Simulation summary

Task: estimate the r2SCAN+D4 result for selenium substituting for chlorine (site 2 of 2) in triclinic Br2 Cl1 In1 (No. 1) (sublattice concentration 1/8).
Answer: total spin magnetic moment of the cell 1 μ_B and maximum local spin moment 0.679 μ_B

Task: estimate the HSEsol result for orthorhombic Co3 Ge3 Ti2 W1 (010) (No. 38) (slab thickness = 10.5 Å) (remark: doubtful: the cells may be in different spin or electronic states, so their differences needn't come from the stated change).
Answer: electron work function 3.90 eV

Q: What does r2SCAN meta-GGA give for tetragonal Co4 Fe1 Mn5 (No. 123) (remark: doubtful)?
A: The magnetic moment is 1.92 μB/atom.

Q: What does BEEF-vdW give for silver substituting for germanium in chalcopyrite ZnGeAs2 (No. 122) (sublattice concentration 1/8) (remark: doubtful: it includes the strain energy of another functional's geometry)?
A: The energy of substitution is 1.79 eV.